Simulation summary

formula, space group, theory, result
Rb3U3NpS8, R-3m, r2SCAN+rVV10, states at Fermi level with spin-orbit coupling 0.49 per eV per atom
NiCu₁₄Au, "Amm2, #38", r²SCAN, states at Fermi level with spin-orbit coupling 0.33 per eV per atom
NbW₂, "P3̄m1, #164", r²SCAN, states at Fermi level with spin-orbit coupling 0.41 per eV per atom; cohesive energy with spin-orbit coupling 7.23 eV/atom
Mg₂Pt₂Ga₃, "C2/m, #12", r²SCAN, states at Fermi level with spin-orbit coupling 0.25 per eV per atom